formula  symmetry  method  volume [Å³/atom]
CaAu2(CN)4  P2/m, no. 10  r2SCAN  18.1
Sc3Ti2Si3  P6_3/mcm, no. 193  PBE  17.7